Compound & Space group & Functional & Remark & Mean bond length between the Pb site and its 6 nearest neighbours [angstrom] \\
\hline
WPbSi$_2$O$_8$ & Pm & PBE & doubtful: the result may have an error that comes from the set-up or the analysis & 2.597 \\
Mg$_3$Pb$_3$S$_4$Se$_2$ & Cm & PBEsol & - & 2.948 \\
MnPbS$_2$ & C2/m & PBE & - & 2.975 \\
PbMnTe2 & C2/m & PBE & - & 3.267 \\